First-principles data

When Hf-site Y paired with an O vacancy in hafnium(IV) oxide (HfO<sub>2</sub>) in #29 (charge +2, spin 1/2, on the O site with 3 Hf at a mean 2.10 Å, about C1 symmetry, nucleus: Hf with 7 O at 2.05 to 2.21 Å, 2.13 Å from the atom with the most spin) is calculated with r2SCAN on HSE06 geometries (remark: the electron may be partly the host's own; the isotropic part lacks core polarization), the isotropic ¹⁷⁷Hf hyperfine coupling a is -21.2 MHz and the axial ¹⁷⁷Hf hyperfine coupling b (A∥ = a + 2b) is 0.60 MHz.
We ran PBEsol on HSE06 geometries on Si-site Al paired with an O vacancy in hafnon (hafnium(IV) silicate) (charge 0, spin 1/2, about Cs symmetry, nucleus: Hf with 7 O at 2.05 to 2.24 Å, 3.64 Å from the atom with the most spin) (remark: the isotropic part lacks core polarization) and found that its isotropic ¹⁷⁷Hf hyperfine coupling a is 81.8 MHz and its axial ¹⁷⁷Hf hyperfine coupling b (A∥ = a + 2b) is 9.34 MHz.